Calculated properties

Task: estimate the DFT-HSE06 result for Ti on Zr's site in monoclinic ZrO2 in P21/c (net spin 1 μB at charge -1 and 2 μB at charge -2) (remark: the host also self-traps holes; such energies were too low in their lab check).
Answer: vertical emission energy if radiative (hole capture at charge -2) 4.27 eV

Q: What does r2SCAN+rVV10 on rescaled r2SCAN geometries give for migration of the C interstitial in Ta4N3 in No. 139 (on the way C takes a site of N and pushes that atom out) (remark: not checked against measurements; a lower path may have been missed)?
A: The migration barrier for diffusion in three dimensions (without zero-point energy) is 4.68 eV and the migration barrier for diffusion in three dimensions (with zero-point energy from r2SCAN) is 4.65 eV.

Q: What does LAK on r2SCAN geometries give for 3C-SiC (F-43m) with In on 3.7% of the C sites (1.8×10²¹ cm⁻³) (periodic array of neutral dopants, at the undoped r2SCAN lattice, no spin-orbit coupling) (remark: the same calculation in HSE06 missed its lab check)?
A: The calculated change in the band gap on doping (between the host-like band edges) is 0.202 eV.

Task: estimate the HSE06 on r2SCAN geometries result for an O atom (bonded to 1 In and 3 Ga at 1.87 to 2.28 Å) in amorphous In-Ga-O with In:Ga = 1:5 (defect-free, quenched sample 7) (remark: such values missed their lab check; a learned potential made the glass).
Answer: quadrupole coupling C_Q of ¹⁷O -4.11 MHz

Task: estimate the LDA on rescaled PBEsol geometries result for an open step edge running parallel to [11-2] on N-terminated (111) terraces of TiN in No. 225 (unreconstructed, one layer high, from the vicinal (7 11 9) surface with terraces 13.4 Å wide, second lowest-energy edge termination in PBEsol at midway chemical potentials, whose least coordinated atom is N with 2 neighbours, stoichiometric) (remark: the same calculation in r2SCAN+rVV10 missed its lab check; may include a rearrangement that the flat terrace's cell can't make; the unreconstructed terrace may be unstable against steps).
Answer: step formation energy per period 1033 meV and step formation energy per length 201.6 meV/Å

Q: What does HISS give for a Ge3≡Ge• dangling bond near the GeO2/Ge(001) interface (0.9 Å into the Ge from interface 1, total charge 0, reaction: Ge-H + HCl → Ge-Cl + H2) (remark: one path at one site in one model; not checked against measurements)?
A: The forward barrier is 1.89 eV, the reverse barrier is 1.28 eV and the reaction energy (final less initial state) is 0.61 eV.

Q: What does DFT-r2SCAN give for an O atom (bonded to 2 In and 1 Zn; 3.03 Å from the defect) at an O vacancy holding two H (charge 0; as two H on metals; the missing O was bonded to 1 In, 1 Ga and 2 Zn; nearest metals Ga at 1.6 Å, Zn at 1.9 Å, In at 2.5 Å, Zn at 2.7 Å and Zn at 3.4 Å) in amorphous indium gallium zinc oxide with an atomic ratio of In:Ga:Zn = 4:2:3 (remark: such values missed their lab check; a learned potential made the glass)?
A: The quadrupole coupling C_Q of ¹⁷O is 4.32 MHz and the field-gradient asymmetry η is 0.37.

Task: estimate the harmonic transition-state theory on rev-vdW-DF2 result for Al(Me-amd)(CH3) dissociation on Co(0001) (Al(Me-amd)(CH3)* → Al(CH3)* + Me-amd*) (Me-amd: N,N'-dimethylacetamidinate) (remark: this method missed its lab check on barriers).
Answer: log10 of the forward rate constant in s⁻¹ (200 °C) 8.6, log10 of the forward rate constant in s⁻¹ (300 °C) 9.2, log10 of the forward rate constant in s⁻¹ (400 °C) 9.6 and log10 of the backward rate constant in s⁻¹ (300 °C, per site at unit coverages) 10.5

Q: What does harmonic transition-state theory on rev-vdW-DF2 give for adsorbed C2H4 → adsorbed CH2CH + adsorbed H on η2-CuAl(001) with Al/Cu termination, lattice axes labelled so that b < c < a (remark: this method missed its lab check on barriers)?
A: The log10 of the forward rate constant in s⁻¹ (200 °C) is 0.4, the log10 of the forward rate constant in s⁻¹ (300 °C) is 2.6, the log10 of the forward rate constant in s⁻¹ (400 °C) is 4.2, the log10 of the backward rate constant in s⁻¹ (300 °C, per site at unit coverages) is 8.8 and the log10 of the reaction probability per collision from the gas (300 °C) is -2.4.

Q: What does r2SCAN+rVV10 give for the band of the symmetric stretch of H bonded to Ge and Si (one mode per cell) at the reacting site after the step Ge2H6(g) → Ge2H5* + H* (at the two atoms of one dimer (bare Ge and bare Ge)) on clean, 2×1-reconstructed (001) face of silicon (2.4 nm² cell) (remark: the product may have lower forms)?
A: The share of the named motion in the band is 80 %.

Task: estimate the DFT-HSE06 result for interstitial Fe in monoclinic HfO2 in P21/c (net spin 2 μB at charge 0 and 1 μB at charge -1) (remark: such energies were too low in their lab check).
Answer: vertical photoionization energy (electron release from charge -1) 1.39 eV

Q: What does r2SCAN+rVV10 give for the reaction O-H* + SiH3(NiPr2) → O-SiH3* + HNiPr2 (first ligand exchange) on α-quartz SiO2(0001) terminated by geminal silanols at 9.7 per nm² (1.44 nm² cell) (remark: the saddle covers only part of the step)?
A: The zero-point correction to the activation barrier (from the adsorbed state) is -0.05 eV and the zero-point correction to the transition-state energy (relative to the separated reactants) is -0.06 eV.

Task: estimate the DFT-PBEsol result for a random distribution of Ga on the Al sublattice of Al2Cu in No. 140 (24.8 per 100 lattice sites, or 37% of the Al sites).
Answer: shortest distance from Ga to the nearest Ga 2.61 Å, shortest distance from Ga to the nearest Cu 2.53 Å, shortest distance from Ga to the nearest Al 2.63 Å, shortest distance from Cu to the nearest Cu 2.40 Å, shortest distance from Cu to the nearest Al 2.52 Å and shortest distance from Al to the nearest Al 2.69 Å

Q: What does DFT-r2SCAN give for Sb at the Σ13 (431)[-111] symmetric tilt grain boundary in bcc Mo (substituting on the most open Mo site, one solute atom per 1.01 nm²) (remark: this method missed its lab check)?
A: The segregation energy from a substitutional site in bulk Mo (negative if bound) is -0.77 eV.

Task: estimate the HSE06 at r2SCAN's lattice result for Al on Zn's site next to In on Zn's site in zinc-blende ZnSe in F-43m (charge 0, Cs symmetry, local vibrational mode: the highest of 3, mainly a stretch of Se-Al).
Answer: harmonic wavenumber (64-site cell, one k-point) 359 cm-1

Task: estimate the RPBE on r2SCAN geometries result for Mg migration by the interstitial mechanism in WN in Pm-3m (remark: not checked against measurements; a structure wasn't relaxed in its final electronic state).
Answer: migration barrier (in all three dimensions) 7.20 eV and solution energy at the highest saddle (against bulk Mg) 6.40 eV

Task: estimate the DFT-HSE06 result for the point defect Na_C in cubic diamond (C) (net spin 3 μB at charge 0 and 2 μB at charge -1) (remark: the spin is unsure).
Answer: mass-weighted displacement ΔQ between the charge states (0/-1) 0.90 amu^½ Å and largest displacement of an atom between the charge states (0/-1) 0.16 Å

Q: What does ωB97M-V//ωB97X-D3(BJ) give for the gas-phase dissociative electron attachment e⁻ + Mg(EtCp)(NH2) → Mg(NH2)⁻ + EtCp (remark: not checked against measurements)?
A: The thermochemical threshold energy at 0 K is 2.47 eV.

Task: estimate the DFT-HSE06 result for the V_O–F_O pair in zircon (ZrSiO4) (charge 0, spin 1/2, about Cs symmetry, nucleus: F with 2 Zr at 2.09 to 2.28 Å and 1 Si at 2.33 Å, part of the defect, 2.33 Å from the atom with the most spin) (remark: this charge is never the stable one).
Answer: net spin on the atom (in its Voronoi cell) 0.056 electrons, net s spin on the atom (in its PAW sphere) 0.004 electrons and net p spin on the atom (in its PAW sphere) 0.018 electrons

Q: What does DFT-r2SCAN give for Pt diffusion along the coincidence interface of Rh(111) with Al-terminated α-Al2O3(0001) (matched at 3:1 surface cells, rotated by 30°, Al2O3 strained by -2.2% and -2.2%) (remark: this method missed its lab check; an idealized interface; the cell's two interfaces act on each other across the thin layer)?
A: The energy of the substitutional Pt above the most stable state of Pt there is 0.00 eV and the energy of the pair of substitutional Pt and a vacancy on Rh sites above the most stable state of Pt there is 0.97 eV.

Task: estimate the r2SCAN ΔSCF on r2SCAN+rVV10 geometries result for an N atom (in C4H12N2Ti; bonded to 2 C and Ti; one of 2 alike) of the adsorbed product of the step Ti(NMe2)3* → Ti(NMe2)2* + NMe2* (earlier: Ti(NMe2)4 dissociates at its bond to NMe2) on bare Cu(111) slab (coverage 1.14 per nm²) (remark: not checked against measurements; the product may have lower forms; the hole is probably overscreened in this small cell).
Answer: core-level N 1s binding-energy shift (relative to N bonded to 2 C and Ti in gaseous Ti(NMe2)4, after adding the adsorbate-free surface's work function) 0.09 eV and final-state (screening) part of the N 1s shift (relative to N bonded to 2 C and Ti in gaseous Ti(NMe2)4, after adding the adsorbate-free surface's work function) -2.09 eV

Q: What does BEEF-vdW on rescaled rev-vdW-DF2 geometries give for inward transport of atomic boron at the silicon-terminated (112) facet of WSi2 in its tetragonal form (1.2 B atoms/nm², from its most stable site on the surface to that up to 2.15 Å deep) (remark: not checked against measurements; metastable, as a structure with a displaced host atom lies lower; not the effective barrier, as the route passes a lower minimum that would trap the atom)?
A: The energy of the saddle point relative to the starting site (without zero-point energy) is 0.18 eV.

Task: estimate the LAK with a full core hole on r2SCAN geometries result for an O atom (neighbours Ga at 1.86 Å (which has 4 O), Zn at 2.05 Å (4 O), In at 2.18 Å (6 O), In at 2.36 Å (6 O); 2.58 Å from the defect) at an O vacancy (charge 0; the missing O was bonded to 1 In, 2 Ga and 1 Zn; nearest metals In at 1.2 Å, Ga at 1.7 Å, Ga at 2.3 Å, Zn at 2.6 Å and In at 3.6 Å) in a-InGaZnO4 cooled at a rate of 270 × 10¹² K/s (remark: such values missed their lab check; a learned potential made the glass).
Answer: shift of the onset of the O K-edge absorption (relative to the same atom without the defect) -0.13 eV and shift of the centroid of the O K-edge absorption (relative to the same atom without the defect) -0.23 eV

Task: estimate the ωB97M-V//ωB97X-D3(BJ) result for the gas-phase dissociative ionization e⁻ + MgCl(NiPr2) → Mg(NiPr2)⁺ (rearranged) + Cl + 2 e⁻ (remark: not checked against measurements).
Answer: thermochemical threshold energy at 0 K 11.38 eV